Calculated properties

rhombohedral yttrium oxide fluoride, substitutional B impurity at the F site by HSE06 → d_min(B–Y), q = -4 2.20 Å, off-center distance of the B dopant, charge state -4 0.01 Å